According to r2SCAN+rVV10, tetragonal ordered AgI0.75Br0.25 [I-42m, #121] has a computed minimum vertical band gap in the presence of SOC of 1.47 eV.

According to r2SCAN+rVV10, rhombohedral Na2AuInI6 [R3, #146] has a computed minimum vertical band gap in the presence of SOC of 1.36 eV.

At the DFT-r2SCAN level, cubic NbFeOsAl [F-43m, #216] shows a computed minimum vertical band gap in the presence of SOC of 0.30 eV.

At the r2SCAN+rVV10 level, monoclinic Ti(IO3)2F2 [P21, #4] shows a computed minimum vertical band gap in the presence of SOC of 3.39 eV.

According to r2SCAN+rVV10, orthorhombic Sr2ThS4 [Pbam, #55] has a computed minimum vertical band gap in the presence of SOC of 2.97 eV.

According to r2SCAN+rVV10, tetragonal Cs2CaCdBi2 [P-4m2, #115] has a computed minimum vertical band gap in the presence of SOC of 0.26 eV.

According to r2SCAN+rVV10, triclinic CsTlVS3 [P-1, #2] has a computed minimum vertical band gap in the presence of SOC of 0.91 eV.

At the DFT-r2SCAN level, orthorhombic Cs2Pt(CN)4 [Imma, #74] shows a computed minimum vertical band gap in the presence of SOC of 2.87 eV.

According to DFT-r2SCAN, Cs2Hg(CO3)2 [C2/m] has a computed minimum vertical band gap in the presence of SOC of 1.45 eV.

According to DFT-r2SCAN, rhombohedral Li6TeO6 (lithium orthotellurate) [R-3, #148] has a computed minimum vertical band gap in the presence of SOC of 4.11 eV.

According to r2SCAN+rVV10, monoclinic ordered Rb1.5K0.5ThSe3 [C2/m, #12] has a computed minimum vertical band gap in the presence of SOC of 2.03 eV.

According to DFT-r2SCAN, monoclinic K3Na2ReO6 [C2/m, #12] has a computed minimum vertical band gap in the presence of SOC of 2.70 eV.

According to r2SCAN+rVV10, orthorhombic CsLiThSe3 [Cmcm, #63] has a computed minimum vertical band gap in the presence of SOC of 2.80 eV.

According to r2SCAN+rVV10, tetragonal CsK2TaTe4 [I-42m, #121] has a computed minimum vertical band gap in the presence of SOC of 1.35 eV.

At the DFT-r2SCAN level, PbAl2S4 [Cccm] shows a computed minimum vertical band gap in the presence of SOC of 2.45 eV.

According to r2SCAN+rVV10, trigonal BaCeUS6 [P-31c, #163] has a computed minimum vertical band gap in the presence of SOC of 1.04 eV.